LDA run on NiIrW2 [Pmmm] finished: density of states within about 0.2 eV of the Fermi level = 0.698 states/eV per atom, mean Fermi velocity = 3.747 10⁵ m/s
r²SCAN run on TiNbAlN [P-6m2] finished: density of states within about 0.2 eV of the Fermi level = 0.422 states/eV per atom
MS2 run on MgHfIrZn [F-43m] finished: density of states within about 0.2 eV of the Fermi level = 0.541 states/eV per atom, mean Fermi velocity = 4.925 10⁵ m/s
PBEsol+SOC run on CoNiZn2 [P4/mmm] finished: density of states within about 0.2 eV of the Fermi level = 0.976 states/eV per atom, largest spin moment on one atom = 1.050 μB, largest orbital moment on one atom, in size = 0.086 μB
r²SCAN+SOC run on Al3Fe2Mn [P4/mmm] finished: density of states within about 0.2 eV of the Fermi level = 0.831 states/eV per atom, largest spin moment on one atom = 2.632 μB, largest orbital moment on one atom, in size = 0.033 μB
PBEsol run on AlRh2Si2 [P-3m1], lattice parameters set to Ni2AlSi2 values finished: density of states within about 0.2 eV of the Fermi level = 0.198 states/eV per atom
r²SCAN run on Pd5Si [R32] finished: density of states within about 0.2 eV of the Fermi level = 0.633 states/eV per atom
PBEsol run on Sn3S5Se [P3m1] finished: density of states within about 0.2 eV of the Fermi level = 0.077 states/eV per atom
r²SCAN+SOC run on AlSc2Hf [P4/mmm] finished: density of states within about 0.2 eV of the Fermi level = 0.833 states/eV per atom, mean Fermi velocity = 3.253 10⁵ m/s
vdW-DF-C09 run on AlZn2 [Cmmm] finished: density of states within about 0.2 eV of the Fermi level = 0.287 states/eV per atom
r²SCAN+SOC run on SnAuCu [I4/mmm], +1.5% equibiaxial strain in (001), other strain components zero finished: density of states within about 0.2 eV of the Fermi level = 0.295 states/eV per atom, energy relative to the unstrained cell = 5.238 meV/atom, mean in-plane stress, positive in tension = 2.897 GPa
r²SCAN run on Ti3S2Te4 [P3m1], at 2 GPa (remark: doubtful: the average over energy may be far from the value at the Fermi level itself, and can even change the other way) finished: density of states within about 0.2 eV of the Fermi level = 0.391 states/eV per atom